Computed values

crystal	symmetry	functional	result
β-disodium diuranate	-	DFT-HSE06	calculated band-gap energy 3.63 eV
Hg2CdS3	Cc	DFT-r2SCAN	r2SCAN λ$_{ep}$ at a hole doping of 0.1 h⁺/atom 0.21; ω$_{log}$ (r2SCAN, 0.1 holes/atom) 7.1 meV; superconducting critical temperature T$_c$ at a hole doping of 0.1 per atom (anisotropic theory, r2SCAN) 0.0 K; superconducting T$_c$ at 0.1 holes/atom (r2SCAN) 0.0 K
CsCl-type CsAu	Pm-3m	DFT-r2SCAN	net magnetic moment μ 0.00 Bohr magnetons per atom
CuPt-ordered AsGa$_2$P	#160	r2SCAN+rVV10	shear modulus of elasticity 53 GPa; Young's modulus 130 GPa
CuO$_2$Zr$_4$	#63	phonons alone in r2SCAN, at 300 K	r2SCAN electron mean free path at 300 K 3.6 nm
O$_4$SnZr	#65	DD-RSH-CAM with spin-orbit coupling	calculated band-gap energy 5.13 eV
FeSc$_3$(021)	#63	DFT-r2SCAN	γ$_{surf}$ 1.31 J m-2
ThZn$_3$	#194	DFT-r2SCAN	crystal density 8.94 g/cc; cohesive energy per atom 2.87 eV per atom; DOS at the Fermi level 0.56 per eV per atom